| Formula | Space group | Theory | Nearest-neighbour Co–Ga distance [Å] | Nearest-neighbour Ru–Ga distance [Å] |
|---|---|---|---|---|
| Co2RuGa3 | P4/mmm, tetragonal | DFT (r2SCAN) | 2.49 | 2.56 |